{"compound": "VMoN", "space_group": "P4/nmm", "method": "hybrid DFT (HSE06)", "lowest Γ-point phonon frequency excluding acoustic modes (imaginary reported as negative) [cm-1]": 128.2}
{"compound": "rhombohedral Hf2ZnN", "space_group": "No. 166", "system": "(0001) in-plane biaxial strain of +1.2%", "method": "hybrid DFT (HSE06)", "remark": "doubtful", "average Fermi velocity [10⁵ m/s]": 6.167}
{"compound": "trigonal Al3PAs2", "space_group": "No. 156", "method": "DD-r2SCANH", "calculated electronic band gap [eV]": 2.25}
{"compound": "tetragonal K2Li2SeTe", "space_group": "No. 99", "method": "AM05", "electron band mass [m0]": 0.27}
{"compound": "dhcp Pd", "space_group": "P63/mmc", "system": "-0.8% uniaxial strain along [11-20]", "method": "MEAM (force field)", "energy difference ΔE with respect to the unstrained lattice [meV/atom]": 0.481, "applied uniaxial stress (σ > 0 for tension) [GPa]": -1.338}
{"compound": "SrNi2In2", "space_group": "I4/mmm", "method": "PET-OMat-S (machine-learned potential)", "heat of formation [eV atom⁻¹]": -0.20}
{"compound": "Ca2CdCuGa6", "space_group": "C222", "method": "DFT (PBEsol)", "volume per atom [Å^3/atom]": 19.1}
{"compound": "orthorhombic Sc2ZnSb", "space_group": "No. 38", "method": "DFT (r2SCAN)", "ρ [g/cc]": 5.349, "mean nearest-neighbour (NN) spacing [Å]": 2.778, "a-axis lattice constant [Å]": 3.992, "length of lattice vector b [Å]": 4.073, "unit cell dimension c [Å]": 10.58, "mean Sc-site bond distance (CN = 7) [Å]": 2.977}
{"compound": "GeSn", "space_group": "P-6m2", "method": "GFN1-xTB (tight binding)", "volume per atom [Å^3/atom]": 28.3}
{"compound": "trigonal Pb2SnSTe2", "space_group": "No. 156", "method": "r2SCAN+rVV10", "volume per atom [Å^3/atom]": 30.6}
{"compound": "hexagonal RbIF2", "space_group": "No. 194", "method": "r2SCAN+D3(BJ)", "calculated electronic band gap [eV]": 2.54}
{"compound": "trigonal MgCd3Te4", "space_group": "No. 156", "system": "+1% uniaxial deformation along [1-100]", "method": "MACE-MPA-0 (machine-learned potential)", "energy difference ΔE with respect to the unstrained lattice [meV/atom]": 0.371, "applied uniaxial stress (σ > 0 for tension) [GPa]": 0.333}
{"compound": "PtCoO2 delafossite", "system": "pressure: 10 GPa", "method": "DFT (r2SCAN)", "volume change [%]": -3.529}
{"compound": "AlGaS2Se", "space_group": "Cm", "method": "DFT (PBEsol)", "remark": "doubtful: it relaxed to a cell whose proportions differ from the given one's by over 8%", "highest Γ-point phonon frequency of the simulation cell [cm-1]": 426.6}
{"compound": "rhombohedral MgHg3S2Te2", "space_group": "No. 160", "system": "(0001) in-plane biaxial strain of +2%", "method": "DFT (r2SCAN)", "remark": "without LO-TO splitting", "ω_max(Γ) [cm-1]": 268}
{"compound": "rhombohedral YSc2AlN4", "space_group": "No. 166", "system": "pressure: 3 GPa", "method": "DFT (r2SCAN)", "lowest Γ-point phonon frequency excluding acoustic modes (imaginary reported as negative) [cm-1]": 140.5}
{"compound": "Hf3SnSe8", "space_group": "P2", "method": "DFT (PBEsol)", "volume per atom [Å^3/atom]": 24.7}
{"compound": "triclinic AlPSSe3", "space_group": "No. 1", "method": "DFT (PBEsol)", "remark": "without LO-TO splitting", "ω_max(Γ) [cm-1]": 501}
{"compound": "palladinite (PdO)", "method": "DFT (PBEsol)", "Hill shear modulus [GPa]": 34.47, "E_VRH [GPa]": 97.26, "elastic stiffness c11 [GPa]": 234.6, "elastic stiffness c12 [GPa]": 109.8, "elastic stiffness c13 [GPa]": 171.9, "elastic stiffness c33 [GPa]": 344.9}
{"compound": "PGaSO6", "space_group": "P312", "method": "DFT (PBEsol)", "harmonic mean of the directional hole effective masses [m0]": 0.477}
{"compound": "Ra2ZnSO6", "space_group": "Fm-3m", "method": "DFT (r2SCAN)", "ρ [g/cc]": 8.382, "mean nearest-neighbour (NN) spacing [Å]": 2.010, "a-axis lattice constant [Å]": 7.997, "mean S-site bond distance (CN = 6) [Å]": 1.736}
{"compound": "trigonal InGa3PSb3", "space_group": "No. 156", "method": "DFT (r2SCAN)", "lowest Γ-point phonon frequency excluding acoustic modes (imaginary reported as negative) [cm-1]": 32.51}
{"compound": "orthorhombic Rb3Cu2I5", "space_group": "No. 71", "method": "hybrid DFT (HSE06)", "calculated electronic band gap [eV]": 3.31}
{"compound": "Ga2AlN3", "space_group": "C2221", "method": "DFT (PBEsol)", "lowest Γ-point phonon frequency excluding acoustic modes (imaginary reported as negative) [cm-1]": 178.4, "average κ_L at 300 K [W m-1 K-1]": 94.39, "isotopically pure lattice thermal conductivity κ_pure at 300 K, averaged over x, y and z [W m-1 K-1]": 100.7}
{"compound": "triclinic CuHg2GaSeS3", "space_group": "No. 1", "method": "vdW-DF-cx", "remark": "doubtful: the gap is so narrow that the bands may be crossed or inverted", "calculated electronic band gap [eV]": 0.07}
{"compound": "trigonal W2V4C5Si", "space_group": "No. 156", "method": "OFR2", "near-Fermi-level density of states (DOS, window half-width ≈ 0.4 eV) [states/eV per atom]": 0.640}
{"compound": "orthorhombic Ni2PtAl3", "space_group": "No. 65", "method": "DFT (r2SCAN)", "remark": "without LO-TO splitting", "ω_max(Γ) [cm-1]": 365}
{"compound": "monoclinic Li2Ga2Se3Te", "space_group": "No. 5", "system": "(010) in-plane biaxial strain of -1%", "method": "hybrid DFT (HSE06)", "calculated electronic band gap [eV]": 2.96}
{"compound": "cubic Be2RuH6", "space_group": "No. 225", "method": "HSE06+BSE", "refractive index n at 589 nm with electron-hole interaction": 2.905}
{"compound": "hexagonal Sr2CoAuP2", "space_group": "No. 187", "method": "hybrid DFT (HSE06)", "remark": "doubtful: the run may have ended in a false, metastable or unconverged electronic or spin state", "calculated electronic band gap [eV]": 0.00}
{"compound": "Hf4AlPb", "space_group": "I422", "method": "TM", "heat of formation [eV atom⁻¹]": -0.17}
{"compound": "tetragonal NaBeP", "space_group": "No. 129", "method": "hybrid DFT (HSE06)", "calculated E_g (direct) [eV]": 2.292}